Computed values

Formula  Symmetry  expt.  Theory  Remark  Formation energy [eV/atom]
Te4Sb3AsSe2  Cm  -  HSE06+D3(BJ)  -  -0.15
Ni5Ti  Cmmm  -  r2SCAN+rVV10  -  -0.26
Ru3NbB  Pm-3m  -  SevenNet-l3i5 (machine-learned potential)  -  -0.21
Al4AgSi  P4/mmm  -  r2SCAN+rVV10  -  0.08
Fr6S2IBr  P-6m2  -  r2SCAN+D4  doubtful: it includes the strain energy of another functional's geometry  -1.40
PdIn2  Fm-3m  -  DFT (r2SCAN)  -  -0.47
manganese gallium nitride  P4/mmm  -  hybrid DFT (HSE06)  not the ground state  -0.24
CaWO4  P2/c  CaWO4 (I41/a): formation enthalpy = -387 kcal/mol (298 K)  GAM  doubtful: it includes the strain energy of another functional's geometry  -2.23
Sr2LiO6I  R-3  -  SevenNet-l3i5+D3(BJ) (machine-learned potential)  -  -2.02
AuBO2  Cc  -  DFT-PBEsol  -  -1.37
HfZr4Au  P4/mmm  -  DFT-PBEsol  -  -0.20
AlB3N3Sb  Cm  -  DFT-PBEsol  -  -0.43
Cu10RhPt  C2/m  -  DFT-PBEsol  -  -0.03
Cu2RhTi  I4/mmm  -  DFT-PBEsol  -  -0.40
AgGaSTe  I212121  -  rev-vdW-DF2  -  -0.42
Au2Ag3Ca  Imm2  -  hybrid DFT (HSE06)  -  -0.30
SnPtZn  F-43m  -  MS-PBEl  -  -0.50
V2WC3  Amm2  -  RPA@PBEsol  doubtful: it includes the strain energy of another functional's geometry  -0.11
Al3Fe2Mn  Cmmm  -  hybrid DFT (HSE06)  -  -0.21
Sb4Se3  Pnma  -  PET-OMat-S+D3(BJ) (machine-learned potential)  doubtful: it relaxed to a cell whose proportions differ from the given one's by over 8%  -0.06
cubic perovskite strontium metasilicate  -  SrSiO3 (C2/c): formation enthalpy = -1633.9 kJ/mol, or -3.3868 eV/atom (298 K)  DFT (LDA)  -  -3.22
InSc2Zn  Pmmm  -  DFT (r2SCAN)  -  -0.50
In4GaSb5  I-4  -  DFT-PBEsol  -  -0.08
Ti5TaSb2  P-4m2  -  DFT (LDA)  -  -0.40
TlMn2AgTe4  I-42m  -  DFT-PBEsol  -  -0.01
Cu4Ag2Pt  I4/mmm  -  r2SCAN+SOC  -  0.12
ZnCaSr  P4/nmm  -  hybrid DFT (HSE06)  -  -0.08
K4FrBr5  Immm  -  DFT (r2SCAN)  -  -2.05
Zn4HgCdTe6  P3m1  -  TPSS  doubtful: it includes the strain energy of another functional's geometry  -0.33
AgYSe2  P-42_1m  -  rev-vdW-DF2  doubtful: it includes the strain energy of another functional's geometry  -1.25
CoIr2Ru2  Immm  -  rMS-RPBEl  doubtful: it includes the strain energy of another functional's geometry  0.05
Mg4Au2In  R-3m  -  hybrid DFT (HSE06)  doubtful: it includes the strain energy of another functional's geometry  -0.39